Task: estimate the LDA (VWN) result for AuInCl4 [C2/m].
Answer: me* 0.41 m0